UZr2O6 [C2/m]; MACE-MPA-0 (machine-learned potential); minimum optical phonon frequency ω_min at the Γ point (imaginary modes negative): 76.83 cm^-1